CsW2O6 in Fd-3m, (311) surface
functional: r²SCAN
surface energy γ: 0.66 J m-2